According to LC-ωPBE-D3(BJ)/SMD//B3LYP-D4, the silicon wet-etch step in which aqueous H<sub>3</sub>PO<sub>4</sub> breaks the Si-O bond of the model cluster SiH(SiH<sub>3</sub>)<sub>2</sub>-OH (extra explicit H2O: 3, etchant: 1 mol/L, pathway: direct, no adduct) (remark: this method missed its lab check; the change with temperature is unreliable) has a log10(k<sub>Eyring</sub>/s⁻¹) per bond at 80 °C with 1 mol/L etchant of 3.2 and a log10(k<sub>Eyring</sub>/s⁻¹) per bond at 160 °C with 1 mol/L etchant of 3.2.
According to r²SCAN on r²SCAN+rVV10 geometries, the adsorbed product of the step Hf-O-H* + TiCl4 → Hf-O-TiCl3* + HCl (earlier: HfCl4 binds at O-H and loses Cl as HCl, then H2O replaces the grafted group's Cl with OH, releasing HCl (three times)) on SiO<sub>2</sub>(101) (α-cristobalite, single SiOH: 4.9 nm⁻²) (surface coverage 0.61 nm⁻²) (remark: the product may have lower forms) has an adsorbate-induced vacuum level shift relative to the adsorbate-free surface of 0.00 eV.
According to scalar-relativistic PBE0, the helium–oxygen neutral-atom pair in isolation (state: lowest found, energy reference: free atoms) (remark: not checked against measurements) has a two-body interaction energy at 2 Å separation of 0.121 eV, a two-body interaction energy at 2.2 Å separation of 0.046 eV and a two-body interaction energy at 2.4 Å separation of 0.014 eV.
At the r²SCAN-D4//PBE0-D3(BJ) level, the gas-phase reaction OsCp2 + HF → OsCpF + CpH (remark: not checked against measurements; the saddle lies below the separated products; the barrier from the reactants' complex may be much higher) shows a one-step activation enthalpy at 298 K relative to the separated reactants of 159.1 kJ/mol.
At the harmonic transition-state theory on r²SCAN+rVV10//rev-vdW-DF2 level, CH<sub>2</sub>C(C)CHO* → CH<sub>2</sub>C(C)CO* + H* on Ru(10-15) (remark: the same calculation in rev-vdW-DF2 missed its lab check on barriers) shows a log₁₀ of the forward rate constant k<sub>f</sub> (s⁻¹) at 200 °C of 9.6, a log₁₀ of the forward rate constant k<sub>f</sub> (s⁻¹) at 300 °C of 10.2, a log₁₀ of the forward rate constant k<sub>f</sub> (s⁻¹) at 400 °C of 10.6 and a log10 of the site-normalized backward rate constant in s⁻¹ at unit coverages, 300 °C of 6.8.
At the B2GP-PLYP-D3(BJ)//ωB97X-D3(BJ) level, the gas-phase dissociative ionization e⁻ + InMe3(py) → InMe2(py)⁺ + CH3 + 2 e⁻ (py: pyridine) (remark: not checked against measurements) shows a thermodynamic energy threshold E<sub>thr</sub> at 0 K of 7.43 eV.
At the r²SCAN+rVV10 level, antipolar orthorhombic (Pbca) HfO2 with Zr on 25% of the cation sites, with the dopants filling adjacent cation planes in turn, normal to the polar phase's a axis (Hf<sub>24</sub>Zr<sub>8</sub>O<sub>64</sub> supercell, cell shape and volume relaxed to zero stress) shows an average Bader charge per Zr atom of 2.69 e, an average Bader charge per Hf atom of 2.73 e and an average Bader charge per O atom of -1.36 e.
At the r²SCAN+SOC level, Li2PtIn (space group F-43m) (remark: not checked against measurements) shows an EPC constant λ of 0.407, a transport electron-phonon coupling constant λ<sub>tr</sub> of 0.411 and an ω<sub>ln</sub> (log-averaged phonon frequency) of 10.4 meV.
According to r²SCAN ΔSCF on r²SCAN+rVV10 geometries, a C atom (bonded to H, 2 C and N; one of 2 alike) of intact adsorbed SiH3(NiPr2) on clean α-Al<sub>2</sub>O<sub>3</sub>(0001) surface (surface coverage 0.73 nm⁻²) (remark: its lab check passed, but had no case like this; at best metastable, as a reacted form is lower) has a C 1s core ionization energy (relative to the vacuum level of the surface with no adsorbate, calibrated using one experimental peak) of 291.20 eV.
According to rev-vdW-DF2, the reaction NHN* → NH* + N* on Mo/N-terminated β-Mo2N(001) has a r‡(N–N), breaking bond of 2.03 Å, a magnitude of the imaginary vibrational wavenumber at the saddle point, slab kept rigid of 508 cm-1, a net QTAIM charge on the adsorbate in the transition state of -1.50 e and a zero-point energy correction to the forward activation energy of -0.08 eV.
According to ωB97X-D3(BJ), gaseous Si(SiMe3)F3⁻ (doublet, anion of: trifluoro(trimethylsilyl)silane) (remark: the ion is at best metastable) has a Hirshfeld (stockholder) charge of the central Si of 0.16 e, a Hirshfeld charge on the trimethylsilyl ligand of -0.32 e, a minimum Hirshfeld charge on a single F atom of -0.31 e, a maximum Hirshfeld atomic charge q<sub>max</sub>(F) of -0.27 e, a Hirshfeld spin population on the central Si atom of 0.49 and a Hirshfeld spin population on the trimethylsilyl ligand of 0.38.
At the r²SCAN ΔSCF on r²SCAN+rVV10 geometries level, a surface Al atom (bonded to 4 N, and to Al of the adsorbate; 1.0 Å below the adsorbate-free surface's top heavy atom) beside reacted AlMe2Cl (split into CH3AlCl (on Al and N) and CH3 (on Al)) on clean AlN(10-10) (surface coverage 1.08 nm⁻²) (remark: its lab check passed, but had no case like this; other products may be lower) shows an Al 2p3/2 BE shift from the substrate signal of 0.17 eV, an initial-state Al 2p3/2 chemical shift referenced to the substrate signal of 0.13 eV and an Al 2p3/2 XPS shift due to final-state effects, measured from the substrate's own peak of 0.04 eV.
At the harmonic transition-state theory on rev-vdW-DF2 level, CCHCHCHCCHCH<sub>2</sub>CO* dissociation into CH<sub>2</sub>CHCCHCHCHC* and CO* on Rh(111) (remark: this method missed its lab check on barriers) shows a log₁₀ of the forward rate constant k<sub>f</sub> (s⁻¹) at 200 °C of 5.1, a log₁₀ of the forward rate constant k<sub>f</sub> (s⁻¹) at 300 °C of 6.6, a log₁₀ of the forward rate constant k<sub>f</sub> (s⁻¹) at 400 °C of 7.7 and a log10 of the site-normalized backward rate constant in s⁻¹ at unit coverages, 300 °C of -2.4.
At the harmonic transition-state theory on rev-vdW-DF2 level, Cl atom transfer from adsorbed AlClI<sub>2</sub> to the Al-terminated Al<sub>3</sub>Ta(110) surface, leaving AlI<sub>2</sub>* (remark: this method missed its lab check on barriers; no saddle was found on the path) shows a log₁₀ of the forward rate constant k<sub>f</sub> (s⁻¹) at 200 °C of 9.1, a log₁₀ of the forward rate constant k<sub>f</sub> (s⁻¹) at 300 °C of 10.0, a log₁₀ of the forward rate constant k<sub>f</sub> (s⁻¹) at 400 °C of 10.6, a log10 of the site-normalized backward rate constant in s⁻¹ at unit coverages, 300 °C of 13.1 and a base-10 logarithm of the reactive sticking coefficient at 300 °C of 0.0.
According to r²SCAN+rVV10, the reaction O(surface) + H2S(g) → S(surface) + H2O(g) on rearranged form of bare monoclinic HfO2(001), after replacing 5.7 O per nm² by S (1.05 nm² cell) (remark: not checked against measurements; a rebuilt layer, which a real surface needn't reach) has a mean reaction energy between zero coverage and this coverage of -0.07 eV and a mean energy of reaction for raising the coverage from 2.8 per nm² to this value of 0.13 eV.
At the ωB97M-V with measured sublimation enthalpies and rev-vdW-DF2's formation energy of the solid level, the reaction PtF6(g) + 3 SiH3CH3(g) → PtSi(s) + 2 SiF3CH3(g) + 9/2 H2(g) + CH3(g) (remark: this method missed its lab check) shows a change in enthalpy on reaction, ΔH, at 298 K of -19.17 eV.
At the r2SCAN level, 7 atomic planes of B1 TaN(111), N-terminated, between CsCl-type RuAl(110) electrodes (bottom/middle/top, surface cell ratio 8:12:8, ε<sub>max</sub> = 3%, in-plane rotation of close-packed rows between adjacent crystals 7° (lower interface), 7° (upper interface)) (remark: an idealized interface; a layer is distorted or partly rebuilt) shows a net areal charge density σ<sub>Bader</sub> of the lower RuAl of 5.1 e/nm², a net Bader charge per unit area of the TaN of -10.2 e/nm² and a net areal Bader charge of the upper RuAl layer of 5.1 e/nm².
According to r²SCAN+rVV10, SF6 adsorbed on Si(111), with one H on each top Si atom (coverage 0.87 per nm², intact) (remark: not checked against measurements) has an E<sub>ads</sub> (negative for stable adsorption) of -0.17 eV.
At the scalar-relativistic ωB97M-V level, an isolated pair of neutral P and Cs atoms (lowest electronic state found, relative to the separate atoms) (remark: not checked against measurements) shows a two-body interaction energy at 1.2 Å separation of 77.24 eV, a two-body interaction energy at 1.3 Å separation of 52.51 eV, a two-body interaction energy at 1.4 Å separation of 35.18 eV, a two-body interaction energy at 1.5 Å separation of 23.26 eV, a two-body interaction energy at 1.6 Å separation of 15.20 eV and a two-body interaction energy at 1.8 Å separation of 6.196 eV.
At the PBEsol on rescaled r²SCAN geometries level, H bound to the N vacancy in niobium nitride (NbN) (space group No. 187) (H coordinated by 6 Nb and 2 N) (remark: not checked against measurements) shows a ZPE-uncorrected E<sub>bind</sub>(H_i–vacancy) with attraction taken as positive of 0.70 eV and a trapping energy of interstitial hydrogen at the vacancy (positive if trapping is favourable, including r2SCAN zero-point energy) of 0.85 eV.
According to transition-state theory on HSE06-D3(BJ)//r²SCAN+rVV10, the reaction N-H* + HfCl4 → N-HfCl3* + HCl at a full inhibitor layer of butanal (bound by butanal → C4H8O*; 0.9 per nm²) on a-Si<sub>3</sub>N<sub>4</sub> with 4.3 NH<sub>2</sub>/nm² and 4.3 NH/nm² (10 Pa gas pressure, 1.16 nm² cell) (remark: not checked against measurements; from a constrained structure, not a true saddle; its edge-sharing tetrahedra may be unusually reactive; one patch of a glass that a learned potential made; the slab has a lower form; with estimated vibrations) has an activation energy of the reaction from the adsorbed state, from the local Arrhenius slope at 250 °C of 0.71 eV, a log k (base 10, k in s⁻¹) for the surface reaction from the adsorbed state at 250 °C of 6.3, a log10 of the back-reaction rate constant in s⁻¹ at 250 °C of 12.4 and a base-10 logarithm of the reactive sticking coefficient, 250 °C of 0.0.
At the RPBE on r²SCAN+rVV10 geometries level, one Ru atom on free-standing monolayer 1H-MoS2 with two S vacancies, one in each face and as close as they can be, at 2% biaxial tension (remark: not checked against measurements; assumes that the spin changes freely; leaving the opening costs more) shows a cross-layer diffusion barrier starting at the landing site of 1.64 eV.
At the LC-ωPBE-D3(BJ)/SMD//B3LYP-D4 level, the aqueous oxidation of the Si-Si bond of SiH(OSiH3)2-SiH3 (a cluster model of silicon's native oxide) by H2O2 (3 further explicit waters, etchant at 1 mol/L, multistep oxidation) (remark: this method missed its lab check) shows a ΔG‡ at 25 °C (maximum rise in G from the reactants or any prior minimum) of 128.2 kJ/mol and a log10(k<sub>Eyring</sub>/s⁻¹) per bond at 25 °C with 1 mol/L etchant of -9.7.
According to r2SCAN, a freestanding 1.21 nm (110) film of NiAl intermetallic (space group No. 221) (number of atomic layers: 6, T: 300 K, transport axis: [001]) (remark: not checked against measurements) has a width-normalized ballistic conductance at ΔE<sub>F</sub> = -0.2 eV of 15.3 G₀/nm, a width-normalized ballistic conductance at ΔE<sub>F</sub> = -0.1 eV of 16.5 G₀/nm, a width-normalized ballistic conductance at ΔE<sub>F</sub> = +0.1 eV of 14.8 G₀/nm and a width-normalized ballistic conductance at ΔE<sub>F</sub> = +0.2 eV of 14.3 G₀/nm.
At the HSE06 level, Si on Sn's site in rutile SnO2 (space group P42/mnm) (charge +1, spin 1/2, about C2v symmetry, nucleus: O with 1 Si at 2.13 Å and 2 Sn at 2.24 Å, with the most spin) shows an integrated p spin density inside the atomic PAW sphere of 0.709 electrons.
According to r²SCAN with HSE06 band edges, a substitutional gadolinium dopant in Ge (atoms exchanged with reservoirs of the pure elements) (remark: an unsure finite-size correction; the guest's 4f shell is frozen; not checked against measurements) has a formation energy for E<sub>F</sub> in the middle of the band gap of 1.29 eV and a ground-state defect charge for E<sub>F</sub> − E<sub>V</sub> = E<sub>g</sub>/2 of -1 e.
According to r²SCAN+rVV10//rev-vdW-DF2, adsorbed CH<sub>3</sub>N(CH)NH<sub>2</sub> on Ni(111) (remark: the same calculation in rev-vdW-DF2 missed its lab check) has a formation energy (gas-phase references: CH<sub>4</sub>, NH<sub>3</sub>, H<sub>2</sub>) of 3.21 eV.
According to scalar-relativistic r²SCAN, the lithium–bromine neutral-atom pair in isolation (for the lowest-energy unrestricted determinant found) has a twice the total spin projection (2S_z) at 0.1 Å of 2, a twice the total spin projection (2S_z) at 0.2 Å of 0.00, a twice the total spin projection (2S_z) at 0.25 Å of 0.00, a twice the total spin projection (2S_z) at 0.3 Å of 0.00, a twice the total spin projection (2S_z) at 0.35 Å of 0.00 and a twice the total spin projection (2S_z) at 0.4 Å of 0.00.
According to r²SCAN on r²SCAN+rVV10 geometries, an O atom (bonded to C and Si; one of 3 alike) of gaseous trimethoxy(propyl)silane (Si(nPr)(OMe)3) (isolated molecule) has an initial-state Bader charge of O (no core hole) of -1.39 e, a Bader atomic charge q(O) in the core-hole final state, hole charge counted of -0.77 e and a difference between the highest and lowest initial-state O 1s shifts of like atoms of 0.09 eV.
According to HSE06 on r²SCAN+rVV10 geometries, defective WZ ZnO with an uncompensated vacancy fraction of 6.25% on the O sublattice (no applied stress, Zn<sub>48</sub>O<sub>45</sub> supercell, polarity inversion in 48 f.u. via the lowest-energy unconstrained route found) (remark: not checked against measurements) has an energy barrier for polarization reversal of 51.6 meV per formula unit.
According to r²SCAN-D4//ωB97X-D3(BJ), the gas-phase dissociative electron attachment e⁻ + SnMe2(OH)2 → SnMe(OH)2 + CH3⁻ (remark: not checked against measurements) has a thermodynamic energy threshold E<sub>thr</sub> at 0 K of 2.70 eV.
According to r²SCAN on HSE06 geometries, a gallium antisite on the zinc site complexed with a zinc antisite on the gallium site in indium gallium zinc oxide (InGaZnO<sub>4</sub>) (space group No. 10) (Ga and Zn ordered in rows, charge +1, spin 1/2, about C1 symmetry, nucleus: Ga with 4 O at 1.86 to 1.90 Å, part of the defect, 4.17 Å from the atom with the most spin) has a C<sub>Q</sub>(⁶⁹Ga) of 11.1 MHz and a site spin magnetisation (Voronoi-cell integration) of 0.000 electrons.